clean W(100), one impact of a neutral 25 eV He atom, incident along the normal, on a line that passes 0.46 Å from W at the top and 1.80 Å from W 1.5 Å below the top, slab at 0 K
functional: r2SCAN molecular dynamics
remark: not checked against measurements; one trajectory, not a mean
polar emission angle of reflected helium, measured from the target normal: 58 °
angular deflection of the scattered helium from its initial direction: 122 °